DFT results

CH2CHCH2 adsorbed on Ir(211) precovered with 7.3 CO per nm², 1.09 nm² cell by r2SCAN+rVV10//rev-vdW-DF2 (remark: the same calculation in rev-vdW-DF2 missed its lab check on clean surfaces; the layer rearranges into a higher form than its reference, and a lower one may exist; the layer has a lower arrangement that the search missed) -> formation energy (against CH4(g) and H2(g)) 1.70 eV, change in adsorption energy from the clean surface (positive if weaker) 0.87 eV
CH2OH on acac-precovered Ru(10-15) (1.8 acac/nm²), 1.69 nm² cell, acac: acetylacetonate by RPBE//rev-vdW-DF2 (remark: the same calculation in rev-vdW-DF2 missed its lab check on clean surfaces) -> formation energy (against CH4(g), H2O(g) and H2(g)) 1.12 eV